First-principles data

When a lead substitutional on indium (PbIn) in cubic Cu₆InO₈ (Fm3̄m, #225) (1 of 4 replaced) is calculated with PBEsol+DMFT, the max. long-lived d moment (PM state) is 0.660 Bohr magnetons and the maximum instantaneous local moment of a d shell is 0.914 Bohr magnetons.

We ran PBEsol on a neutral Mg vacancy in KNaMg2P2 (P4mm) (24-atom cell) (remark: doubtful) and found that its total spin moment ms of the cell is 0.222 Bohr magnetons and its maximum site-projected spin moment is 0.045 Bohr magnetons.

When the (010) surface of LaSbP2 (Cm) (15.9 Å film) is calculated with PBEsol, the WF is 4.3 eV.

When orthorhombic CoPt₃Ni₃ (Imm2, #44) is calculated with LDA, the magnetic moment per atom is 0.7 μB per atom.

We ran r²SCAN on AgLi2AsTe4 (I-42m) and found that its mean atomic volume is 30 Å^3/atom.

When the tetragonal LaY₂In (100) surface (I4̄m2, #119) (thickness t = 4.8 Å) is calculated with PBEsol, the mean density of states in a window of roughly ±0.2 eV centred on EF is 1.800 states/eV per atom.

We ran HSE06 on tetragonal BaMgPt₂Zn (I4̄m2, #119) and found that its mean density of states in a window of roughly ±0.4 eV centred on EF is 0.283 states/eV per atom.

We ran PBEsol on a neutral copper antisite on the palladium site (CuPd) in rhombohedral LaPdCuZn (R3m, #160) (32-atom supercell, elemental reference states) and found that its formation energy is 1.1 eV.

We ran HISS on a neutral zirconium antisite on the scandium site (ZrSc) in tetragonal ScZrSi (P4/nmm, #129) (24-atom simulation cell) and found that its mean density of states in a window of roughly ±0.4 eV centred on EF is 0.496 states/eV per atom.

We ran vdW-DF on monoclinic YIn₂GaAl₃N₇ (Cm, #8) (remark: doubtful: it includes the strain energy of another functional's geometry) and found that its ΔH_mix relative to In₃GaAl₃N₇ (Cm) and Y₃GaAl₃N₇ (Cm) is -3.708 meV atom⁻¹.

When monoclinic ordered Al₀.₅Ga₀.₅NbO₄ (Cm, #8) is calculated with r²SCAN, the ΔEf is -2.9 eV atom⁻¹.

We ran r²SCAN on the monoclinic Co₂Pt₂Cu₃ (100) surface (C2/m, #12) (thickness t = 10.2 Å) and found that its computed energy gap is 0.0 eV.